| Formula | Symmetry | System | Theory | Remark | Result | experiment |
|---|---|---|---|---|---|---|
| CuHfTiBi3 | #25 | - | PET-OMat-S (machine-learned potential) | - | enthalpy of formation 0.0 eV per atom | - |
| Cu2InGaO4 | #164 | uniaxially strained by +1.5% along [0001], zero transverse strain | GGA-PBEsol | - | frequency of the lowest Γ-point optical mode (negative values denote imaginary frequencies) 47.62 cm⁻¹ | - |
| wurtzite GaAs | - | under biaxial strain of -3% in the (0001) plane | HSE06 | - | theoretical band gap E_g 1.2 eV | unstrained GaAs (zincblende, F-43m): band gap = 1.42 eV (298 K) |
| BaSrMg4P4 | #164 | - | GGA-PBE | - | V/N 24 Å³ per atom | - |
| TaNbN2 | #123 | - | LDA | doubtful | DOS near E_F (about ±0.2 eV) 0.458 states/eV per atom; Fermi-surface average of v_F 8.028 10⁵ m/s | - |
| Y2GeSiO7 | #8 | under uniaxial strain of +3% in the [001] direction | GGA-PBE | - | theoretical direct band gap 4.344 eV | - |
| antiperovskite Sc3InC | #221 | - | GGA-PBE | doubtful | DOS near E_F (about ±0.2 eV) 0.153 states/eV per atom | - |
| DyFeCo4 | #187 | under biaxial strain of -1% in the (0001) plane | GGA-PBEsol | - | out-of-plane strain normal to (0001) 0.434 % | - |
| K2PbSnCl6 | #123 | - | PET-MAD-S 1.6 (machine-learned potential) | without LO-TO splitting | highest Γ-point phonon frequency 252 cm⁻¹ | - |
| Pb8SSe5Te2 | #6 | - | r²SCAN | doubtful: it includes the strain energy of another functional's geometry | enthalpy of formation -0.6 eV per atom | - |
| wurtzite CdSe | #186 | under biaxial strain of +0.75% in the (0001) plane | Stillinger-Weber (force field) | without LO-TO splitting | highest Γ-point phonon frequency 257 cm⁻¹ | - |
| β-CuCl | - | under uniaxial strain of +0.8% in the [1-100] direction | PET-OMAD-S+D3(BJ) (machine-learned potential) | - | energy difference ΔE with respect to the unstrained lattice 0.043 meV atom⁻¹; uniaxial stress (tension positive) 0.107 GPa | - |